Simulation summary

| formula | space group | theory | result |
|---|---|---|---|
| intermetallic YZnSn₂ | No. 129 | r²SCAN-L | density of states within about 0.2 eV of the Fermi energy 0.397 states/eV per atom |
| BaTaN₂ (barium tantalum nitride) | No. 166 | optB88-vdW | ΘD (elastic) 450.1 K |